Formula	Symmetry	Case	Functional	Remark	Result
reaction Hf(N(CH3)2)(NH3)(Cp)* → Hf(N(CH3)2)(Cp)* + NH3* on Hf/N-terminated HfN(100)	-	-	RPBE//rev-vdW-DF2	-	forward activation barrier from the adsorbed reactant 0.20 eV
a regular Si-Si bond near the interface of SiO2 on Si0.5Ge0.5(001) strained to Si	-	1.5 Å into the Si0.5Ge0.5 from interface 1, at a site bonded to 1 Ge + 1 O + 2 Si	HSE06	one site in one model; shallow levels aren't counted	lowest-energy charge state over the entire Si0.5Ge0.5 bandgap 0.00 e
reaction Rh(CH2CHCHCH2)(Cp)* → Rh(CH2CHCCH2)(Cp)* + H* on Rh(111) precovered with 1.9 (Cp) per nm²	-	1.57 nm² cell	harmonic transition-state theory on RPBE//rev-vdW-DF2	an adsorbate's ring lies on the surface, and has nearly left its metal; an adsorbed state may be short-lived; DFT didn't follow the whole path; may be too fast, as any rise to the separated fragments isn't counted; the reactant is unbound in this method, so this means little	log10 of the forward rate coefficient in s⁻¹ at 200 °C 0.8; log10 of the forward rate coefficient in s⁻¹ at 300 °C 2.8; log10 of the forward rate coefficient in s⁻¹ at 400 °C 4.2
amorphous Ga-Zn mixed oxide with a molar Ga-to-Zn ratio of 1:1	-	O atom (bonded to 3 Ga; 2.60 Å from the defect) at interstitial H (charge -1; as H on metal; nearest metals Zn at 1.6 Å, Zn at 1.7 Å, Ga at 3.2 Å, Ga at 3.2 Å and Ga at 3.5 Å)	HSE06 on r2SCAN geometries	such values missed their lab check; a learned potential made the glass; usually not the lowest form at this charge; includes a lasting rearrangement of the glass	¹⁷O QCC (C_Q) 6.25 MHz
amorphous In-Ga mixed oxide with a molar In-to-Ga ratio of 1:5	-	O atom (bonded to 3 Ga; 3.53 Å from the defect) at interstitial H (charge -1; as H on metal; nearest metals Ga at 1.5 Å, Ga at 2.7 Å, Ga at 2.8 Å, Ga at 2.9 Å and Ga at 3.1 Å)	LAK on r2SCAN geometries	such values missed their lab check; a learned potential made the glass; usually not the lowest form at this charge	¹⁷O QCC (C_Q) 4.74 MHz
zinc-blende BN	-	complex formed by substitutional Mg on the B site and H at an interstitial site, charge 0, atom: Mg with 4 N at 1.82 to 1.84 Å, part of the defect	r2SCAN	-	QTAIM atomic charge of Mg in the ground state 1.56 e
β-Si3N4(0001) with surface densities of 6.0 nm⁻² for NH2 and 6.0 nm⁻² for NH	-	band of the wag of NH2 bonded to Mo (one mode per cell) at the reacting site after the step N-MoCl4* + NH3 → N-MoCl3(NH2)* + HCl (earlier: MoCl5 binds at N-H and loses Cl as HCl; one surface proton had also moved), 1.5 nm² cell	rev-vdW-DF2	not checked against measurements; the product may have lower forms; less sure, as it couples to atoms that were held	I_IR per cell (E ⊥ surface) 11 km/mol
monoclinic CoGe	-	-	TASK	not checked against measurements	G/A (ballistic) across (111) 0.800 ×10¹⁵ S/m²; mean ballistic G/A, averaged over all planes 0.627 ×10¹⁵ S/m²
gaseous Si(vinyl)4	-	name: tetravinylsilane	G0W0@ωB97X-D3(BJ)//ωB97X-D3(BJ)	-	vertical ionization energy from occupied level 1 (counted from the HOMO, degenerate levels as one) 9.9 eV; vertical ionization energy from occupied level 2 (counted from the HOMO, degenerate levels as one) 10.2 eV; vertical ionization energy from occupied level 3 (counted from the HOMO, degenerate levels as one) 11.2 eV; vertical ionization energy from occupied level 4 (counted from the HOMO, degenerate levels as one) 13.2 eV; vertical ionization energy from occupied level 5 (counted from the HOMO, degenerate levels as one) 14.0 eV; vertical ionization energy from occupied level 6 (counted from the HOMO, degenerate levels as one) 14.9 eV
amorphous La2Si2O7	-	reaction La-O + NH3 → La-NH2 + H-O of one molecule with one La-O bond, at one 2.36 Å bond picked for a low transition state, with the attacked La bonded to 7 O, and the leaving O to 3 La at angles of 109° and 110° to the bond, in the product	r2SCAN+rVV10	a learned potential made the glass; other bonds change too; the attacked bond doesn't fully break	QTAIM charge of the attacked La center 2.20 e; AIM charge on the departing oxygen atom -1.35 e; AIM charge on the nitrogen atom from the reactant molecule -1.42 e; transferred-H Bader charge 0.60 e
cubic ordered In0.75Al0.25As	P-43m, #215	substitutional Ag on the In site, an ordered alloy	r2SCAN+rVV10	this charge state isn't settled	Bader charge of the Ag atom in charge state 0 0.13 e
(CH3)2NNH2(ads) → N(CH3)2(ads) + NH2(ads) on Cp-precovered Mo(110) (2.3 (Cp) per nm²)	-	1.75 nm² cell	r2SCAN+rVV10//rev-vdW-DF2	the same calculation in rev-vdW-DF2 missed its lab check on clean surfaces' barriers	forward activation barrier from the adsorbed reactant 0.30 eV
yttrium aluminum garnet (Y3Al5O12)	-	substitutional Nb on the Al site, on the 16a site with 6 O neighbours at a mean 1.92 Å, with the pure elements as reservoirs	rev-vdW-DF2 with HSE06 band edges	not checked against measurements	defect formation energy at mid-gap 1.31 eV; favoured charge state with the Fermi energy at the middle of the band gap 2 e
amorphous In-Ga mixed oxide with a molar In-to-Ga ratio of 3:1	-	In atom (with a share of the trapped electrons; neighbours O at 2.07, 2.22, 2.23 and 2.34 Å; H at 1.70 Å; nearest metal Ga at 2.88 Å; 1.7 Å from the defect) at an O vacancy with one H 2.3 Å away (charge -1; as H on metal; the missing O was bonded to 4 In; the metals nearest to the vacant site are Ga at 1.6 Å, In at 2.2 Å, In at 2.3 Å, In at 2.6 Å and In at 3.7 Å)	LAK on r2SCAN geometries	such values missed their lab check, which had only other elements; a learned potential made the glass; it may ionize in a larger cell; metals trap two of the electrons, and in HSE06 such forms are almost never as stable as charge +1	¹¹⁵In quadrupolar coupling constant C_Q -495 MHz; η (EFG) 0.45
amorphous SiO2 surface model (OH coverage = 4.1 nm⁻²)	-	band of the N-C stretch of CH3 bonded to N (mixed with the N-C stretch of CH2 bonded to C and N; the higher in wavenumber of 2 such; one mode per cell) at the reacting site before the step (O)2Hf(NEtMe)2* + H2O → (O)2Hf(NEtMe)(OH)* + HNEtMe (earlier: Hf(NEtMe)4 binds at O-H and loses NEtMe as HNEtMe, then the grafted group loses NEtMe as HNEtMe to another O-H), 1.5 nm² cell	rev-vdW-DF2	not checked against measurements; one small patch, and a learned potential made the glass	I_IR per cell (E ⊥ surface) 9.0 km/mol
surface reaction SiH3N(CH3)2_ad → SiH2N(CH3)2_ad + H_ad on Si-terminated Mo3Si(110) in the presence of 8.9 coadsorbed Cl per nm²	-	1.35 nm² cell	RPBE//rev-vdW-DF2	the layer rearranges into a higher form than its reference, and a lower one may exist; it binds differently on the clean surface	coverage-induced shift of the transition-state energy from its clean-surface value, both relative to the gas phase 3.95 eV
BaZrO3 (perovskite, 8 f.u.) with Sc-for-Zr substitution (×2) and O vacancy (×1)	-	lowest arrangement found, stress-free, space group P4/mmm, pseudocubic axes a ≤ b ≤ c	r2SCAN+rVV10	not checked against measurements; its symmetry isn't settled	length of lattice vector a 4.176 angstrom; length of lattice vector b 4.176 angstrom; unit cell parameter c 4.192 angstrom; V/Z 73.12 Å3; mean interoctahedral B–X–B bond angle 175.2 deg
GeH4 adsorbate on a hydroxylated In2O3(111) surface (bixbyite structure) with a bridging OH coverage of 3.4 per nm²	-	coverage 0.56 per nm², intact	ωB97M-V//r2SCAN+rVV10	not checked against measurements	adsorption energy (negative if bound) -0.42 eV
hydrogen-covered germanium (001) 2×1 surface	-	neutral S atom on Ge's site, 1.28 nm² cell	r2SCAN+rVV10	-	mean S–host bond length with S one atomic layer below the topmost layer 2.36 angstrom; mean S–host bond length at a layer-4 site between the dimer rows 2.40 angstrom; d̄(S–host), fourth layer, under-row site 2.49 angstrom; mean bond length ⟨d(S–host)⟩ for S at a site in the 6th atomic layer 2.53 angstrom; mean S–host bond length at a layer-9 site 2.53 angstrom; mean host–S bond length for substitutional S in the top atomic layer, minus that site's H 2.41 angstrom
uncoated RuO2(110) substrate	-	ordered monolayer of the carboxylic acid C13H26O2 (R-COOH → RCOO* + H*, R = dodecyl, H* on a surface anion)	optB88-vdW on rev-vdW-DF2 geometries	this kind of calculation missed its lab check; r2SCAN+rVV10's magnetism here may be an artefact; at one density or more, not every molecule is bonded to the surface; at one density or more, protons moved, so the layer isn't quite the equation's product; at one density or more, without spin, though the layer may be magnetic	SAM packing density with the lowest energy per adsorbate (2.55 vs 3.4 vs 5.1) 2.55 molecules/nm²
ScF3 (bulk)	Pm-3m	etch reaction ScF3(s) + 3 CF3COOH(g) → Sc(CF3COO)3(g) + 3 HF(g)	rev-vdW-DF2//r2SCAN+rVV10	only r2SCAN+rVV10 has a lab check's verdict	ΔE_rxn per atom removed (overall reaction) 3.10 eV
WO3 in the amorphous state	-	reaction W-O + HF → W-F + H-O of one molecule with one W-O bond, at one 1.94 Å bond picked as typical, with the attacked W bonded to 6 O, and the leaving O to 2 W at an angle of 121° to the bond, at the transition state	r2SCAN+rVV10	a learned potential made the glass; its cells are open ones, with large voids; the attacked bond doesn't fully break	QTAIM charge of the attacked W center 3.04 e; AIM charge on the departing oxygen atom -1.15 e; AIM charge on the fluorine atom from the reactant molecule -0.67 e; transferred-H Bader charge 0.70 e
sulfur substituting for silicon with added hydrogen close to the interface between Si4O5N2 and Si(001)	-	2.9 Å into the Si from interface 1	TASK	one site in one model; shallow levels aren't counted	preferred charge state for a Fermi level at the Si valence-band edge 1 e; q(E_F = E_C), Si 0.00 e
the gas-phase protolysis Sc(MeCp)3 + HI → Sc(MeCp)2I + MeCpH	-	MeCpH: 1-methylcyclopentadiene	transition-state theory with Eckart tunneling on ωB97M-V//ωB97X-D3(BJ)	this method missed its lab check on rates	log₁₀ reaction probability per collision (100 °C, high-pressure limit) -6.4; log₁₀ reaction probability per collision (200 °C, high-pressure limit) -6.0; log₁₀ reaction probability per collision (300 °C, high-pressure limit) -5.7; log₁₀ reaction probability per collision (400 °C, high-pressure limit) -5.5